BEEF-vdW gives the (11-20) surface of Co2Ag3Cu in P3m1 (8.1 Å film) a net spin moment of 0.54 Bohr magnetons per atom.